Simulation summary

Crystal  Symmetry  Functional  Remark  ΔE$_{f}$ [eV per atom]
BaTe$_{3}$ (barium tritelluride)  P-42$_{1}$m, #113  r2SCAN+rVV10  doubtful: it includes the strain energy of another functional's geometry  -1.0